DFT results

1. cubic silicon carbide (SiC) in F-43m, No. 216, Sc substituting for Si at an intrinsic stacking fault (ISF) on (111), charge state -1: r²SCAN (VASP) net atomic charge of Sc from Bader analysis, site nearest the fault plane 1.7 e, d_min(Sc–C) at the site closest to the fault plane 2.111 Å, Sc off-site displacement (site nearest the fault plane) 0.08 Å, Bader charge on Sc in the bulk-like region far from the fault 1.7 e, minimum Sc–C distance far from the fault plane 2.103 Å, off-site shift Δr(Sc) at a site remote from the fault 0.01 Å